formula, system, theory, remark, fraction of reflected electrons that keep their in-plane wavevector, fraction of electrons reflected into another band
fcc Cu(110) roughened by a two-layer-high mound of about one monolayer of its own atoms, 108 Å² surface cell, r²SCAN, not checked against measurements, 0.31, 0.00
hcp Ru(0001) with one adsorbed H atom per cell, 101 Å² surface cell, r²SCAN, not checked against measurements, 0.92, 0.16
"Al-terminated θ-CuAl2(001) with a flat, clean surface", slab supercell with a 144 Å² surface area per side, r²SCAN, not checked against measurements, 1, 0.12
I4/mmm Pt2Si(112) roughened by a half-monolayer strip of its own atoms between two straight steps, "about 11.2 Å between adjacent steps, 91 Å² simulation cell area", r²SCAN, not checked against measurements, 0.59, 0.29
"Cl/CoSi₂(111), Si-terminated, CaF2-type substrate, one adsorbed Cl atom per cell", "cut leaving the top layer 0.77 Å over a (Co) layer, lateral cell area 147 Å²", r²SCAN, not checked against measurements, 0.80, 0.50
"N-adsorbed bcc W(100), 1 N atom per simulation cell", slab supercell with a 161 Å² surface area per side, r²SCAN, not checked against measurements; the bare face reconstructs in this cell, 0.65, 0.36
fcc Rh(100) with one adsorbed Rh atom per cell, slab supercell with a 116 Å² surface area per side, r²SCAN, not checked against measurements, 0.73, 0.32
bcc Mo(100) with one adsorbed Mo atom per cell, 159 Å² surface cell, r²SCAN, not checked against measurements; the bare face reconstructs in this cell, 0.63, 0.42
Al-terminated L12 Al3Sc(100) with one adsorbed H atom per cell, slab supercell with a 134 Å² surface area per side, r²SCAN, not checked against measurements, 0.89, 0.10
fcc Rh(100) under a thin melt-quenched Ta layer, "layer of 26 atoms per nm², mean of 2 samples, 116 Å² surface cell", r²SCAN, "not checked against measurements; a learned potential made the layer; so thin a layer can crystallize, which makes the result depend on the cell", 0.45, 0.43
clean NiSi(010) surface (MnP-type structure), slab supercell with a 114 Å² surface area per side, r²SCAN, not checked against measurements, 1, 0.20
CsCl-type IrAl(110) with one surface Ir vacancy per cell, slab supercell with a 101 Å² surface area per side, r²SCAN, not checked against measurements; a wider cell would probably scatter more, 0.85, 0.11
C54 TiSi2(001) under a thin melt-quenched SiO2 layer deposited with about 4 extra O atoms per nm², "layer of 42 atoms per nm², mean of 2 samples, 157 Å² surface cell, with a the shortest axis and c the longest", r²SCAN, not checked against measurements; a learned potential made the layer; the bare face reconstructs in this cell, 0.27, 0.55
fcc Ir(100) with one adsorbed Ir atom per cell, 118 Å² surface cell, r²SCAN, not checked against measurements, 0.71, 0.27
single Si adsorbate per surface cell on the (110) surface of CsCl-type RuAl, slab supercell with a 101 Å² surface area per side, r²SCAN, not checked against measurements, 0.75, 0.33
C54 TiSi2(001) roughened by 0.25 monolayer of its own atoms on random lattice sites, "mean of 2 samples, 157 Å² surface cell, with a the shortest axis and c the longest", r²SCAN, not checked against measurements; the bare face reconstructs in this cell; a lower electronic state was found but not used, 0.35, 0.51
L12 Al3Lu(111) roughened by 0.5 monolayer of its own atoms on random lattice sites, "averaged over 2 configurations, surface cell area 120 Å²", r²SCAN, not checked against measurements, 0.40, 0.40
Si-terminated fluorite CoSi2(111) under a thin melt-quenched TaN layer, "average over 2 samples of a layer with 44 atoms/nm², first interlayer spacing 0.77 Å as cut, measured to the next (Co) layer, 147 Å² surface supercell", r²SCAN, not checked against measurements; a learned potential made the layer, 0.37, 0.51
single H adsorbate per surface cell on the (110) surface of Os₂Al₃-type Ru₂Al₃, slab supercell with a 155 Å² surface area per side, r²SCAN, not checked against measurements, 0.82, 0.41
Al-terminated C2/m CuAl(001) roughened by a half-monolayer strip of its own atoms between two straight steps, "cut with its top layer 0.22 Å above the next (Al) layer, termination variant 1, steps about 12.0 Å apart, 97 Å² surface cell, cell with β = 125°", r²SCAN, not checked against measurements; the bare face reconstructs in a wider cell, 0.37, 0.43
CsCl-type NiAl(110) roughened by a half-monolayer strip of its own atoms between two straight steps, "about 12.1 Å between adjacent steps, 70 Å² simulation cell area", r²SCAN, not checked against measurements, 0.30, 0.10
Al-terminated θ-CuAl2(100) under a thin melt-quenched TiN layer, "average over 2 samples of a layer with 43 atoms/nm², first interlayer spacing 1.09 Å as cut, measured to the next (Al) layer, 115 Å² surface supercell", r²SCAN, "not checked against measurements; a learned potential made the layer; the bare face reconstructs in this cell; so thin a layer can crystallize, which makes the result depend on the cell", 0.39, 0.49
fluorite AuAl2(110) under a thin melt-quenched TiN layer, "44×10¹⁴ atoms/cm² in the layer, 2-sample average, 153 Å² lateral cell", r²SCAN, "not checked against measurements; a learned potential made the layer; the bare face reconstructs in this cell; so thin a layer can crystallize, which makes the result depend on the cell", 0.28, 0.51
hcp Ru(0001) under a thin melt-quenched SiO2 layer deposited with about 4 extra O atoms per nm², "42×10¹⁴ atoms/cm² in the layer, 2-sample average, 101 Å² lateral cell", r²SCAN, not checked against measurements; a learned potential made the layer, 0.45, 0.45